First-principles data

Crystal	Space group	Case	Method	Remark	Result
an extra Y atom in organosilicate glass (SiCOH) with one methyl group to three Si	-	charge 0, mean over cells' lowest sites	DFT (r2SCAN)	the glass is a bond-switching model	Bader charge of Y 2.22 e; net spin moment 1 μB
first-order saddle point on the gas-phase protolysis pathway from BBrF2 + HF to BF3 + HBr	-	S = 0 pathway	ωB97X-D3(BJ)	-	B-Br distance (breaking bond) 2.20 Å; B-Br Mayer bond order (breaking bond) 0.76; H-F distance (breaking bond) 1.15 Å; H-F Mayer bond order (breaking bond) 0.44; B-F distance (forming bond) 1.54 Å; B-F Mayer bond order (forming bond) 0.69
amorphous WO3	-	reaction W-O + H2O → W-OH + H-O of one molecule with one W-O bond, at one 1.83 Å bond picked as typical, with the attacked W bonded to 6 O, and the leaving O to 2 W at an angle of 112° to the bond, at the transition state	r²SCAN+rVV10	a learned potential made the glass; its cells are open ones, with large voids; the attacked bond doesn't fully break	Bader charge of the attacked W 2.99 e; Bader charge of the leaving O -1.20 e; Bader charge of the molecule's O -1.20 e; Bader charge of the transferred H 0.66 e
a rearranged form of hydroxylated hexagonal La2O3(0001), with OH, after replacing 10.0 OH per nm² by Br	-	1.20 nm² cell	r²SCAN+rVV10	a rebuilt layer, which a real surface needn't reach; from a provisional projection	mean ICOHP of the intact back bonds to O before the modification (lifted surface La bonded to 3 Br of the added atoms) -2.85 eV; mean ICOHP of the intact back bonds to O after the modification (lifted surface La bonded to 3 Br of the added atoms) -4.64 eV
Si-C bond-breaking step in wet etching of low-k OSG (modeled by the SiF3-CH3 cluster) by aqueous F⁻	-	1 M etchant, 6 more waters treated explicitly, associative channel	ωB97M-V/SMD//B3LYP-D4	this method missed its lab check	gas-phase electronic part of the Gibbs energy barrier at 25 °C 161.9 kJ/mol; continuum solvation part of the Gibbs energy barrier at 25 °C -38.6 kJ/mol; zero-point part of the Gibbs energy barrier at 25 °C -7.5 kJ/mol; thermal enthalpy part of the Gibbs energy barrier at 25 °C -5.6 kJ/mol; entropic (-TΔS) part of the Gibbs energy barrier at 25 °C 13.1 kJ/mol
HfSiO4	I41/amd, tetragonal	N(i)	G0W0@r²SCAN + r²SCAN relaxation energies	a lower state may be missing; the host's gap may be too narrow; not converged with the cell's size; not checked against measurements	transition level above valence band (0/-1) 3.39 eV
otherwise H-covered Si(110)	-	band of the bend of SiH bonded to Ge and two Si (2 modes per cell) at the reacting site before the step Br* + H* → HBr(g) (at two bonded surface atoms (Ge-Br and Ge-H)), 1.3 nm² cell	DFT (PBEsol)	not checked against measurements; rough, from few k-points	infrared intensity (per cell, summed over both in-plane directions) 690 km/mol
(O2)_i in amorphous In–Ga–Zn–O (In:Ga:Zn = 1:1:2)	-	at a site beside a void where it rests at charge 0 as a triplet O2 molecule, with O bonded to Zn at 2.38 Å, Zn at 2.41 Å, and O bonded to no metal, Fermi level at the conduction band minimum, against O2 gas	DD-PBE0	a learned potential made the glass; not checked against measurements, and a related check on crystals missed; without dispersion; one site in one model	formation energy (charge 0) 1.77 eV; formation energy (charge -1) 0.71 eV; formation energy (charge -2) -0.46 eV
bare monoclinic ZrO2(-111)	-	Cl atom (bonded to Cl) of intact adsorbed Cl2, coverage 0.75 per nm²	r²SCAN ΔSCF on r²SCAN+rVV10 geometries	not checked against measurements; at best metastable, as a reacted form is lower; less sure, as electrons probably drifted into a level that the hole pulls down	core-level Cl 2p3/2 binding-energy shift (relative to Cl bonded to Cl in gaseous Cl2) -2.99 eV; final-state (screening) part of the Cl 2p3/2 shift (relative to Cl bonded to Cl in gaseous Cl2) -2.75 eV
CuAu-ordered AlGaAs2	P-4m2, tetragonal	vanadium replacing Ga, chemically ordered alloy	DD-RSH-CAM	this method missed its lab check on levels	zero phonon line (hole capture at charge -1) 1.30 eV; relaxation energy (hole capture at charge -1) 0.23 eV; mean phonon energy (hole capture at charge -1) 28 meV; lower bound on the Huang Rhys factor (hole capture at charge -1) 8.2; classical barrier to nonradiative capture (hole capture at charge -1) 1.29 eV; emission peak if radiative (hole capture at charge -1) 1.08 eV
third transition state of the Si-N bond rupture mechanism in the wet etching of SiCN by aqueous H2F3⁻ (cluster model Si(CH3)2(NH2)-NHSiH3)	-	3 further explicit waters, etchant at 1 mol/L, associative path; at this point: Si-F forms	B3LYP-D4/C-PCM	-	Si-N distance (bond to the leaving group) 1.953 Å; magnitude of the imaginary frequency 129 cm-1; Si-F distance (forming bond) 2.388 Å; angle between the forming bond and the bond to the leaving group 73 degrees
amorphous SiO2 surface with a coverage of 4.1 OH/nm²	-	etch step (*O)3SiF + CF2(g) → (*O)2SiF-CF2-*O (CF2 inserting into the Si-O back bond), Si site with starting neighbours F 1.58 Å, O 1.60 Å, O 1.61 Å, O 1.63 Å, the 1.60 Å bond being cleaved, cell area 1.45 nm²	r²SCAN+rVV10	one patch of a glass that a learned potential made; one site of one small amorphous model; the reference surface relaxed to a lower form; the surface is metastable, as it has a lower form	Si-C distance at the transition state (a bond that the reaction forms) 1.93 Å; O-C distance at the transition state (a bond that the reaction forms) 1.90 Å; Si-O distance at the transition state (a bond that the reaction breaks) 1.75 Å